Simulation summary

[r2SCAN meta-GGA] Ba3Pd4P4 (space group Pmmm): interband ε2 (0.5 eV) = 39, interband ε2 (0.75 eV) = 16, interband ε2 (1 eV) = 12, interband ε2 (1.25 eV) = 12, interband ε2 (1.5 eV) = 11, interband ε2 (2 eV) = 7.1
[r2SCAN meta-GGA] La2Ru3Ge (space group R-3m): reflectance (450 nm) = 51 %, reflectance (550 nm) = 54 %, reflectance (633 nm) = 59 %, reflectance (650 nm) = 60 %
[r²SCAN+rVV10] Ba4AlBi4 (space group P42/nmc): volume = 41.4 Å³ per atom
[r²SCAN+rVV10] Ba2Au4BiSb3 (space group P-4m2): quadrupole coupling size (Bi) = 578 MHz, highest NQR line (Bi) = 96.3 MHz
[r²SCAN+rVV10] o'-phosphorus pentoxide: bulk over shear modulus = 1.12, longitudinal sound speed = 6.01 km/s, transverse sound speed = 3.83 km/s, mean sound speed = 4.21 km/s, Debye temperature = 559 K, minimum lattice thermal conductivity = 1.5 W/(m K) [experiment: P2O5 (amorphous): longitudinal speed of sound = 3936 m/s, Debye temperature = 307 K (from elastic constants)]
[r²SCAN+U] Sr2CoScO6 (space group C2/m): plasma frequency = 1.39 eV, rms Fermi velocity = 1.84 ×10⁵ m/s, resistivity times mean free path = 50.6 ×10⁻¹⁶ Ω m², lowest plasma frequency = 1.25 eV, highest plasma frequency = 1.46 eV, resistivity times mean free path along best axis = 46.6 ×10⁻¹⁶ Ω m²
[r²SCAN+rVV10] BiHgTeI (space group P3m1): volume = 40.7 Å³ per atom
[r2SCAN meta-GGA] NiRuAl2 (space group P4/mmm) (remark: metallic, and in good metals electrons carry most of the heat): electronic thermal conductivity by Wiedemann Franz at 300 K (PBEsol) = 170 W/(m K), bulk over shear modulus = 1.58, longitudinal sound speed = 7.25 km/s, transverse sound speed = 4.25 km/s, mean sound speed = 4.71 km/s, Debye temperature = 604 K, minimum lattice thermal conductivity = 1.6 W/(m K)
[r²SCAN+rVV10] Ca4YSe5 (space group I4/m): mean Bader basin volume (Ca) = 13.7 Å³, mean Bader basin volume (Y) = 16.1 Å³, mean Bader basin volume (Se) = 36.0 Å³
[r²SCAN+rVV10] SrSnP (space group P4/nmm): states at Fermi level with spin-orbit coupling = 0.27 per eV per atom
[r2SCAN meta-GGA] Hf4NbC5 (space group I4/m): reflectance (450 nm) = 39 %, reflectance (550 nm) = 41 %, reflectance (633 nm) = 41 %, reflectance (650 nm) = 41 %
[r²SCAN+rVV10] Pd2TiTe6 (space group C2/m): electrons per atom (filled shells, Te 5p) = 4.2, band centre from the Fermi level (filled shells, Te 5p) = -3.08 eV
[r2SCAN meta-GGA] VFe2Pd6 (space group Fmmm): volume = 14.3 Å³ per atom
[r2SCAN meta-GGA] Gd2Ni2Cu (space group Immm): absorption of a small sphere in water (400 to 700 nm) = 15 μm²/μm³, absorption of a small sphere in water (700 to 1350 nm) = 5.4 μm²/μm³
[r2SCAN meta-GGA] Ta5GaAlSn (space group Fmmm): states at Fermi level with spin-orbit coupling = 0.60 per eV per atom
[r²SCAN + SOC] C24H31BN9Tl (space group R3m): valence spin splitting = 0.00 meV, conduction spin splitting = 0.00 meV